First-principles data

| formula | symmetry | system | method | remark | ΔH_f [eV atom⁻¹] |
|---|---|---|---|---|---|
| Al2As5In3 | No. 44 | - | LDA | doubtful: it includes the strain energy of another functional's geometry | -0.30 |
| 1T-PtSSe | - | free-standing 2D crystal, 1L | vdW-DF-C09 | doubtful: it includes the strain energy of another functional's geometry | -0.30 |